1. V_O plus 2 N replacing 2 neighboring O, near the a-HfO₂/a-In₂O₃ heterointerface, 5.4 Å deep in a-HfO₂, measured from interface 1: TASK (remark: one site in one model; a metastable level in HSE06; involves a charge at which two N have bonded as N2 or its anion; the defect moves or rebonds away from this site; includes a wider rearrangement of the stack; an unsure charge correction; the same calculation in HSE06 missed its lab check) transition level above valence band of amorphous In2O3 (+5/+4) 1.51 eV